First-principles data

At the DFT-r2SCAN level, Na on Zr's site in amorphous Ni50Zr50 (mean over sites) (remark: this method missed its lab check; a learned potential made the glass; only 1 site gave a value; sites were chosen for an easy hop of the host's atom) shows a vacancy-hop activation energy relative to Zr self-diffusion (migration barrier difference minus binding energy) of -0.21 eV.
At the PBEsol on r2SCAN geometries level, Pd on Zr's site in amorphous Ru50Zr50 (mean over sites) (remark: the same calculation in r2SCAN missed its lab check; a learned potential made the glass; some hops end in hardly any well; only 1 site gave a value; sites were chosen for an easy hop of the host's atom) shows a vacancy-hop activation energy relative to Zr self-diffusion (migration barrier difference minus binding energy) of 0.07 eV.
According to PBEsol on r2SCAN geometries, Li on Zr's site in amorphous Cu50Zr50 (mean over sites) (remark: the same calculation in r2SCAN missed its lab check; a learned potential made the glass; only 1 site gave a value; sites were chosen for an easy hop of the host's atom) has a vacancy-hop activation energy relative to Zr self-diffusion (migration barrier difference minus binding energy) of 0.11 eV.